{"formula": "Li2BeSiTe4", "sg": "P1", "xc": "HSE12s", "calculated band-gap energy [eV]": 1.1}
{"formula": "Co2PtPd8", "sg": "C2/m, monoclinic", "xc": "PBEsol", "calculated band-gap energy [eV]": 0.0}
{"formula": "MoCl6", "sg": "P-31m, trigonal", "case": "at 1 GPa", "xc": "RS-DDH", "calculated band-gap energy [eV]": 2.0}
{"formula": "MgZnSe2", "sg": "P1, triclinic", "xc": "LC-ωPBE", "calculated band-gap energy [eV]": 7.6}
{"formula": "SiSb2Te4", "sg": "R3m, rhombohedral", "case": "R3m order with 30% unlike pairs", "xc": "HSE06", "calculated band-gap energy [eV]": 0.3}
{"formula": "Ba3Cr2O8", "sg": "R-3m, rhombohedral", "case": "+0.75% biaxial strain in the (10-10) plane", "xc": "r2SCAN+SOC", "remark": "doubtful: the cell's symmetry or starting geometry may have kept it from a lower structure", "calculated band-gap energy [eV]": 0.0}
{"formula": "SrPd2Si2", "sg": "P4/nmm", "xc": "HSE06", "calculated band-gap energy [eV]": 0.0}
{"formula": "LiSnCl3", "sg": "P1, triclinic", "xc": "evGW0@r2SCAN", "calculated band-gap energy [eV]": 5.3}
{"formula": "La2NiGaO6", "sg": "C2/m", "case": "spins alternating (010) planes", "xc": "GAM", "calculated band-gap energy [eV]": 0.2}
{"formula": "Y2PdAg", "sg": "Fm-3m", "xc": "PBEsol", "calculated band-gap energy [eV]": 0.0}
{"formula": "LiVPO5", "sg": "C2/m", "xc": "HSE03", "calculated band-gap energy [eV]": 2.6}
{"formula": "RhPdIn2", "sg": "P4/mmm, tetragonal", "case": "P4/mmm order with 33% unlike pairs", "xc": "HSE06", "calculated band-gap energy [eV]": 0.0}
{"formula": "Ta5Nb2", "sg": "I4/mmm", "xc": "PBEsol+DMFT", "calculated band-gap energy [eV]": 0.0}
{"formula": "Al3Cu7", "sg": "Cm, monoclinic", "case": "on the lattice of Ni3Cu7", "xc": "r²SCAN", "calculated band-gap energy [eV]": 0.0}
{"formula": "CrSO6", "sg": "P4/mmm, tetragonal", "xc": "LAK", "calculated band-gap energy [eV]": 0.0}
{"formula": "HfZrPd6", "sg": "P4/mmm, tetragonal", "xc": "MGGAC", "calculated band-gap energy [eV]": 0.0}